{"formula": "AlCu2Ga2Sr", "sg": "Cmcm, #63", "xc": "DFT (r2SCAN)", "Cu quadrupolar coupling constant CQ (absolute value) [MHz]": 9.96, "highest-frequency Cu NQR line [MHz]": 5.31, "EFG tensor eigenvalue Vzz for Ga [×10²¹ V/m²]": -6.77, "EFG asymmetry parameter η at the Ga site": 0.58, "Ga quadrupolar coupling constant CQ (absolute value) [MHz]": 28.0, "highest-frequency Ga NQR line [MHz]": 14.8}
{"formula": "BrH phase III", "xc": "r2SCAN+rVV10", "Br quadrupolar coupling constant CQ (absolute value) [MHz]": 442, "highest-frequency Br NQR line [MHz]": 223}
{"formula": "BaTcF6", "sg": "R-3", "xc": "DFT (r2SCAN)", "Tc quadrupolar coupling constant CQ (absolute value) [MHz]": 8.39, "highest-frequency Tc NQR line [MHz]": 1.40, "EFG tensor eigenvalue Vzz for F [×10²¹ V/m²]": 10.5, "EFG asymmetry parameter η at the F site": 0.30}
{"formula": "Ag5GaMgZn2", "sg": "Cmc2_1, #36", "xc": "DFT (r2SCAN)", "Ga quadrupolar coupling constant CQ (absolute value) [MHz]": 19.7, "highest-frequency Ga NQR line [MHz]": 11.2}